According to r²SCAN, Sn$_3$Rh$_9$Zr$_3$Si$_2$ in P-62m has an electrons per atom (filled shells, Zr 4d) of 2.8, a band centre from the Fermi level (filled shells, Zr 4d) of -3.04 eV, an electrons per atom (filled shells, Rh 4d) of 8.4, a band centre from the Fermi level (filled shells, Rh 4d) of -3.12 eV, an electrons per atom (filled shells, Sn 5s) of 1.3 and a band centre from the Fermi level (filled shells, Sn 5s) of -8.61 eV.
According to r2SCAN+U, WLaBa$_2$O$_6$ in P2$_1$/c has an electrons per atom (filled shells, Ba 5p) of 5.9, a band centre from the valence band top (filled shells, Ba 5p) of -13.13 eV, an electrons per atom (filled shells, La 5d) of 1.3, a band centre from the valence band top (filled shells, La 5d) of -4.42 eV, an electrons per atom (filled shells, La 4f) of 0.3 and a band centre from the valence band top (filled shells, La 4f) of -3.50 eV.
According to r²SCAN, RhSr$_3$C$_4$ in C2/m has an electrons per atom (filled shells, Rh 4d) of 8.6, a band centre from the Fermi level (filled shells, Rh 4d) of -2.46 eV, an electrons per atom (filled shells, C 2p) of 3.4 and a band centre from the Fermi level (filled shells, C 2p) of -4.94 eV.
According to r²SCAN, InPt$_4$Ti in Cmcm has an electrons per atom (filled shells, Ti 3d) of 2.7, a band centre from the Fermi level (filled shells, Ti 3d) of -2.83 eV, an electrons per atom (filled shells, Pt 5d) of 9.0, a band centre from the Fermi level (filled shells, Pt 5d) of -3.52 eV, an electrons per atom (filled shells, In 5s) of 1.2 and a band centre from the Fermi level (filled shells, In 5s) of -5.61 eV.
At the r²SCAN level, Sc2MgGeC in P4/mmm shows an electrons per atom (filled shells, Sc 3d) of 1.8, a band centre from the Fermi level (filled shells, Sc 3d) of -2.42 eV, an electrons per atom (filled shells, Ge 4s) of 1.5, a band centre from the Fermi level (filled shells, Ge 4s) of -8.42 eV, an electrons per atom (filled shells, Ge 4p) of 3.7 and a band centre from the Fermi level (filled shells, Ge 4p) of -2.19 eV.
According to r²SCAN, Zn$_4$Ca$_3$Ge$_2$ in C2/m has an electrons per atom (filled shells, Zn 3d) of 10, a band centre from the Fermi level (filled shells, Zn 3d) of -7.53 eV, an electrons per atom (filled shells, Ge 4s) of 1.7, a band centre from the Fermi level (filled shells, Ge 4s) of -8.50 eV, an electrons per atom (filled shells, Ge 4p) of 4.3 and a band centre from the Fermi level (filled shells, Ge 4p) of -2.24 eV.
According to r²SCAN, Fe$_3$HfGe$_2$ in P6$_3$/mmc has an electrons per atom (filled shells, Ge 4p) of 3.2 and a band centre from the Fermi level (filled shells, Ge 4p) of -4.04 eV.
At the r2SCAN+rVV10 level, MgK$_3$Rb$_3$I$_8$ in R-3m shows an electrons per atom (filled shells, Rb 4p) of 6.0, a band centre from the valence band top (filled shells, Rb 4p) of -9.50 eV, an electrons per atom (filled shells, K 3p) of 6.0, a band centre from the valence band top (filled shells, K 3p) of -12.36 eV, an electrons per atom (filled shells, I 5p) of 5.7 and a band centre from the valence band top (filled shells, I 5p) of -0.68 eV.